Task: estimate the rSCAN result for Au₃InSb₂ in Cmcm, orthorhombic.
Answer: mean density of states in a window of roughly ±0.4 eV centred on EF 0.357 states/eV per atom

Task: estimate the r2SCAN+D3(BJ)-ATM result for Ba₂Cu₄SnSb₃ in P4̄m2, tetragonal.
Answer: mean density of states in a window of roughly ±0.4 eV centred on EF 0.319 states/eV per atom

Task: estimate the DFT (r2SCAN) result for hexagonal ZrO in P-62m.
Answer: mean density of states in a window of roughly ±0.4 eV centred on EF 0.053 states/eV per atom

Task: estimate the optB88-vdW result for RhAu₂Bi₄ in C2/m, monoclinic.
Answer: mean density of states in a window of roughly ±0.4 eV centred on EF 0.474 states/eV per atom

Task: estimate the DFT (PBEsol) result for a neutral Ga vacancy (9-fold site) in Mg4LaGa3 in P4/mmm (32-atom cell).
Answer: mean density of states in a window of roughly ±0.4 eV centred on EF 0.413 states/eV per atom

Q: What does hybrid DFT (HSE06) give for Ge₂BiGaTe₅ in R3m, rhombohedral?
A: The mean density of states in a window of roughly ±0.4 eV centred on EF is 0.248 states/eV per atom.

Q: What does DFT (r2SCAN) give for A15 Nb₃Ir (remark: doubtful: the average over energy may be far from the value at the Fermi level itself, and can even change the other way)?
A: The mean density of states in a window of roughly ±0.4 eV centred on EF is 0.680 states/eV per atom.

Q: What does DFT (r2SCAN) give for a vanadium atom occupying a silicon lattice site in Ta₂Si in I4/mcm, tetragonal (1 of 8 replaced)?
A: The mean density of states in a window of roughly ±0.4 eV centred on EF is 0.639 states/eV per atom.

Q: What does vdW-DF give for Sr2Pt4NiGe3 in P-4m2?
A: The mean density of states in a window of roughly ±0.4 eV centred on EF is 0.704 states/eV per atom.

Q: What does SG4 give for a neutral silicon-site vacancy (V_Si) (next to 4 Ge) in Ge₁₀Si₃C₃ in P3m1, trigonal (periodic cell with 48 atoms) (remark: doubtful: a label or description may not fit the structure that was computed)?
A: The mean density of states in a window of roughly ±0.4 eV centred on EF is 0.193 states/eV per atom.

Task: estimate the DFT (PBEsol) result for an indium atom occupying a ruthenium lattice site (In_Ru) in post-perovskite CaRuO₃ (1 of 6 replaced).
Answer: mean density of states in a window of roughly ±0.4 eV centred on EF 0.677 states/eV per atom

Task: estimate the DFT (r2SCAN) result for a palladium atom occupying a gold lattice site (Pd_Au) in Mg₄AuZn₃ in R3̄m, rhombohedral (1 of 4 replaced).
Answer: mean density of states in a window of roughly ±0.4 eV centred on EF 0.286 states/eV per atom

Task: estimate the HISS result for HfTa₅C₆ in P4/mmm, tetragonal.
Answer: mean density of states in a window of roughly ±0.4 eV centred on EF 0.226 states/eV per atom

Task: estimate the hybrid DFT (HSE06) result for a titanium atom occupying a zirconium lattice site (Ti_Zr) in Hf₆Zr₂Mn in P6̄2m, hexagonal (1 of 6 replaced).
Answer: mean density of states in a window of roughly ±0.4 eV centred on EF 0.878 states/eV per atom

Q: What does MS-B86bl give for a molybdenum atom occupying a chromium lattice site (Mo_Cr) (3-fold site) in Cr₂₃C₆ in Fm3̄m, cubic (1 of 23 replaced)?
A: The mean density of states in a window of roughly ±0.4 eV centred on EF is 0.775 states/eV per atom.

Q: What does hybrid DFT (HSE06) give for a sodium atom occupying a zirconium lattice site (Na_Zr) in ZrB₂ in P3̄m1, trigonal (1 of 18 replaced)?
A: The mean density of states in a window of roughly ±0.4 eV centred on EF is 0.087 states/eV per atom.

Task: estimate the DFT (PBEsol) result for neutral antisite zirconium on the hafnium sublattice (Zr_Hf) in ordered Hf₀.₂₅Zr₀.₇₅Bi in Pmmn, orthorhombic (periodic cell with 32 atoms).
Answer: mean density of states in a window of roughly ±0.4 eV centred on EF 0.602 states/eV per atom

Q: What does DFT (PBEsol) give for a cadmium atom occupying a titanium lattice site (Cd_Ti) in MnTiVSe₄ in P1, triclinic (1 of 4 replaced)?
A: The mean density of states in a window of roughly ±0.4 eV centred on EF is 0.546 states/eV per atom, the spin polarization near the Fermi level is 0.70 %, the total magnetic moment per cell is 0.175 Bohr magnetons and the maximum site-projected spin moment is 3.794 Bohr magnetons.

Task: estimate the DFT (PBEsol) result for a neutral Ti vacancy (8-fold site) in Ti5Te8 in C2/m (26-atom cell).
Answer: mean density of states in a window of roughly ±0.4 eV centred on EF 0.653 states/eV per atom

Task: estimate the hybrid DFT (HSE06) result for Sr₂ZnIn₂ in C2/m, monoclinic.
Answer: mean density of states in a window of roughly ±0.4 eV centred on EF 0.555 states/eV per atom

Task: estimate the optB88-vdW result for CaMg₂Ir in Cmcm, orthorhombic.
Answer: mean density of states in a window of roughly ±0.4 eV centred on EF 0.425 states/eV per atom

Task: estimate the GFN1-xTB (tight binding) result for Zr substituting for Ti in Ti2O3 in Immm (25% Zr).
Answer: mean density of states in a window of roughly ±0.4 eV centred on EF 1.296 states/eV per atom

Task: estimate the r2SCAN+rVV10 result for Se substituting for P in LaNiP in P63/mmc (1 in 12).
Answer: mean density of states in a window of roughly ±0.4 eV centred on EF 0.524 states/eV per atom

Q: What does hybrid DFT (HSE06) give for a neutral palladium self-interstitial (Pdᵢ) in Pd₅HgSe in P4/mmm, tetragonal (periodic cell with 28 atoms)?
A: The mean density of states in a window of roughly ±0.4 eV centred on EF is 0.338 states/eV per atom.